DFT results

## SnB2VO6 in R-3, rhombohedral, -2.4% uniaxial strain along [0001]
OFR2 results
largest atomic spin magnetic moment: 1.000 μ_B